Simulation summary

cubic magnesia (space group Fm-3m), lattice Mg atom given an initial recoil energy, PKA bonded to 6 O, 184-atom supercell, T = 0 K, recoil about 3° off [211] and 37° from the direction to a bonded neighbor, impact parameter 1.1 Å with the O atom 3.5 Å ahead by r²SCAN molecular dynamics -> peak displacement of the struck atom (11.9 eV recoil) 1.63 angstrom, peak displacement of the struck atom (14.3 eV recoil) 1.81 angstrom, peak displacement of the struck atom (17.2 eV recoil) 1.97 angstrom, peak displacement of the struck atom (20.6 eV recoil) 2.10 angstrom, peak displacement of the struck atom (24.8 eV recoil) 2.24 angstrom, peak displacement of the struck atom (29.7 eV recoil) 2.37 angstrom